Computed values

CeLaTa<sub>2</sub>Te<sub>2</sub> in P4mm | LDA | DOS within ~0.2 eV of E<sub>F</sub>: 1.626 states/eV per atom
CoFe<sub>3</sub> in P4/mmm | PBE | DOS within ~0.2 eV of E<sub>F</sub>: 0.563 states/eV per atom | avg. Fermi velocity v<sub>F</sub>: 3.634 10⁵ m/s | spin polarization near the Fermi level: -10.27 % | largest on-site spin moment: 2.605 Bohr magnetons
TiSSe, 2D slab | LDA | DOS within ~0.2 eV of E<sub>F</sub>: 0.275 states/eV per atom | mean in-plane stiffness (2D Young's modulus): 71.34 N/m
Pb<sub>5</sub>Si<sub>3</sub> in R3m | LAK | DOS within ~0.2 eV of E<sub>F</sub>: 0.144 states/eV per atom
Ti<sub>3</sub>V<sub>2</sub>C<sub>2</sub>N<sub>3</sub> in R3m | r2SCAN | DOS within ~0.2 eV of E<sub>F</sub>: 0.440 states/eV per atom
Sn<sub>2</sub>Si<sub>3</sub> in Cm, +2% biaxial strain in the (001) plane | PBE | DOS within ~0.2 eV of E<sub>F</sub>: 0.043 states/eV per atom | energy difference ΔE with respect to the unstrained lattice: 7.404 meV/atom | ⟨σ<sub>∥</sub>⟩ (tension positive): 2.191 GPa
Hf<sub>2</sub>WN<sub>3</sub> in Immm, at 12 GPa | revTPSS | DOS within ~0.2 eV of E<sub>F</sub>: 0.316 states/eV per atom
1T-TiSe2 in P-3m1, -2% biaxial strain in the (0001) plane | rev-vdW-DF2 (remark: doubtful: the average over energy may be far from the value at the Fermi level itself, and can even change the other way) | DOS within ~0.2 eV of E<sub>F</sub>: 0.342 states/eV per atom
Pt<sub>2</sub>Al<sub>3</sub> in P-3m1, at 8 GPa | r2SCAN | DOS within ~0.2 eV of E<sub>F</sub>: 0.158 states/eV per atom | m.p.: 1829 K; vs experiment: Pt2Al3 (P-3m1) at ambient pressure: melting point = 1527 °C
CoAuCu<sub>2</sub>Sn<sub>4</sub> in P3m1, -3% uniaxial strain along [11-20] | PBE | DOS within ~0.2 eV of E<sub>F</sub>: 0.417 states/eV per atom | energy difference ΔE with respect to the unstrained lattice: 4.331 meV/atom | uniaxial stress (+ tensile, − compressive): -2.223 GPa
CoAuInBi in Pmn2<sub>1</sub>, +3% shear strain between [001] and [010] | LDA | DOS within ~0.2 eV of E<sub>F</sub>: 0.630 states/eV per atom
BiNbTe4 in P-6m2 | LDA | DOS within ~0.2 eV of E<sub>F</sub>: 0.862 states/eV per atom
CaHgAs in P6<sub>3</sub>/mmc | PBEsol | DOS within ~0.2 eV of E<sub>F</sub>: 0.401 states/eV per atom
β′-AgZn in Pm-3m | LDA | DOS within ~0.2 eV of E<sub>F</sub>: 0.234 states/eV per atom | avg. Fermi velocity v<sub>F</sub>: 14.27 10⁵ m/s
VCo<sub>3</sub>N in Pm-3m, +1.5% biaxial strain in the (001) plane, other dimensions held | PBEsol | DOS within ~0.2 eV of E<sub>F</sub>: 1.142 states/eV per atom | spin polarization near the Fermi level: 36.21 % | largest on-site spin moment: 1.308 Bohr magnetons
MoReS<sub>3</sub>Se, 2D slab, +0.75% uniaxial strain along a shortest lattice vector | r2SCAN | DOS within ~0.2 eV of E<sub>F</sub>: 0.469 states/eV per atom